DFT results

We ran mBEEF on TlInCl₆ (space group C2, no. 5) ((001) plane strained biaxially by -3.6%, remaining dimensions unchanged) and found that its theoretical E_g^dir is 3.128 eV.
When Ag₂LaYS₄ (space group I4̄m2, no. 119) is calculated with DFT-PBEsol, the volume per atom is 22.1 Å^3/atom.
When BaPbTa₂O₆ (space group P4/mmm, no. 123) is calculated with MACE-MPA-0 (machine-learned potential), the single-crystal elastic constant C44 is 50.99 GPa, the ν (Hill average) is 0.327, the longitudinal wave velocity of the polycrystalline aggregate is 5.219 km s⁻¹, the v_t (polycrystal) is 2.645 km s⁻¹ and the θ_D^el is 366.5 K.
When Pb₃Cd₃SeTe₅ (space group Cm, no. 8) is calculated with MACE-MPA-0 (machine-learned potential), the volume per atom is 33.7 Å^3/atom.
We ran DFT-PBEsol on TiCoCuIr (space group F4̄3m, no. 216) (remark: without LO-TO splitting) and found that its maximum zone-center phonon frequency (no LO-TO splitting) is 219 1/cm.
When Zn₂Al (space group C2/c, no. 15) (lattice parameters set to Ag₂Al values) is calculated with DFT (LDA), the near-Fermi-level density of states (DOS, window half-width ≈ 0.2 eV) is 0.355 states/eV per atom.
We ran DFT-PBEsol on Nb6WPd (space group I4/mmm) and found that its single-crystal elastic constant C33 is 300.5 GPa, its single-crystal elastic constant C44 is 66.53 GPa, its ν (Hill average) is 0.353, its longitudinal wave velocity of the polycrystalline aggregate is 5.336 km s⁻¹, its v_t (polycrystal) is 2.545 km s⁻¹ and its θ_D^el is 331.8 K.
When BiCrBr₆ (space group C2, no. 5) is calculated with rVV10, the net magnetic moment μ is 0.38 Bohr magnetons per atom.